tetragonal La₂MgRh₄Ge₃ in P4̄m2, tetragonal
functional: DFT (r2SCAN)
interband ε2 (0.5 eV): 50
interband ε2 (0.75 eV): 38
interband ε2 (1 eV): 35
interband ε2 (1.25 eV): 25
interband ε2 (1.5 eV): 17
interband ε2 (2 eV): 17

Ba2Pd3CuSb4 in P-4m2
functional: DFT (r2SCAN)
interband ε2 (0.5 eV): 53
interband ε2 (0.75 eV): 33
interband ε2 (1 eV): 24
interband ε2 (1.25 eV): 17
interband ε2 (1.5 eV): 10
interband ε2 (2 eV): 6.5

Mg5RhAu2In2 in P4/mbm
functional: DFT (r2SCAN)
interband ε2 (3 eV): 8.6
interband ε2 (5 eV): 2.9

tetragonal CrNiRh₂ in P4/mmm, tetragonal
functional: DFT (r2SCAN)
interband ε2 (0.5 eV): 76
interband ε2 (0.75 eV): 47
interband ε2 (1 eV): 38
interband ε2 (1.25 eV): 38
interband ε2 (1.5 eV): 37
interband ε2 (2 eV): 42

Sr2Pt4AgAs3 in P-4m2
functional: DFT (r2SCAN)
interband ε2 (0.5 eV): 24
interband ε2 (0.75 eV): 21
interband ε2 (1 eV): 20
interband ε2 (1.25 eV): 15
interband ε2 (1.5 eV): 13
interband ε2 (2 eV): 15

rhombohedral Ti₂GaC in R3m, rhombohedral
functional: DFT (r2SCAN)
interband ε2 (0.5 eV): 51
interband ε2 (0.75 eV): 37
interband ε2 (1 eV): 26
interband ε2 (1.25 eV): 23
interband ε2 (1.5 eV): 17
interband ε2 (2 eV): 17

tetragonal Au₃In in I4/mmm, tetragonal
functional: DFT (r2SCAN)
interband ε2 (0.5 eV): 23
interband ε2 (0.75 eV): 8.1
interband ε2 (1 eV): 40
interband ε2 (1.25 eV): 27
interband ε2 (1.5 eV): 20
interband ε2 (2 eV): 12

cubic LaMgCuGa in F4̄3m, cubic
functional: DFT (r2SCAN)
interband ε2 (3 eV): 16
interband ε2 (5 eV): 7.6

orthorhombic MoPtSi in Pnma, orthorhombic
functional: DFT (r2SCAN)
interband ε2 (3 eV): 15
interband ε2 (5 eV): 12

HfPdGa in P-62m
functional: DFT (r2SCAN)
interband ε2 (0.5 eV): 5.8
interband ε2 (0.75 eV): 16
interband ε2 (1 eV): 33
interband ε2 (1.25 eV): 28
interband ε2 (1.5 eV): 26
interband ε2 (2 eV): 24

tetragonal TaNb₁₄Ga in P4/mmm, tetragonal
functional: DFT (r2SCAN)
interband ε2 (0.5 eV): 99
interband ε2 (0.75 eV): 67
interband ε2 (1 eV): 53
interband ε2 (1.25 eV): 38
interband ε2 (1.5 eV): 31
interband ε2 (2 eV): 20

orthorhombic Sc₃Pt₂Si₃ in Cmcm, orthorhombic
functional: DFT (r2SCAN)
interband ε2 (3 eV): 12
interband ε2 (5 eV): 10

tetragonal YCoIn₄Ga in P4/mmm, tetragonal
functional: DFT (r2SCAN)
interband ε2 (0.5 eV): 41
interband ε2 (0.75 eV): 37
interband ε2 (1 eV): 31
interband ε2 (1.25 eV): 32
interband ε2 (1.5 eV): 27
interband ε2 (2 eV): 37

cubic ScNiPdAl in F4̄3m, cubic
functional: DFT (r2SCAN)
interband ε2 (0.5 eV): 31
interband ε2 (0.75 eV): 27
interband ε2 (1 eV): 33
interband ε2 (1.25 eV): 26
interband ε2 (1.5 eV): 10
interband ε2 (2 eV): 7.8

Dy2Al3Si2 in C2/m
functional: DFT (r2SCAN)
interband ε2 (3 eV): 21
interband ε2 (5 eV): 8.9

Mg2Pd4BiSb in R-3m
functional: DFT (r2SCAN)
interband ε2 (0.5 eV): 54
interband ε2 (0.75 eV): 23
interband ε2 (1 eV): 14
interband ε2 (1.25 eV): 12
interband ε2 (1.5 eV): 12
interband ε2 (2 eV): 18